Computed values

We ran LAK on r2SCAN geometries on an O atom (bonded to 1 In and 3 Zn; 2.55 Å from the defect) at an O vacancy (charge 0; the missing O was bonded to 1 In and 3 Zn; nearest metals In at 1.4 Å, Zn at 1.7 Å, Zn at 2.1 Å, Zn at 2.4 Å and Ga at 3.7 Å) in a-InGaZnO4 (cooling rate 270 K/ps) (remark: such values missed their lab check; a learned potential made the glass) and found that its ¹⁷O NMR quadrupolar coupling parameter C_Q is 3.91 MHz.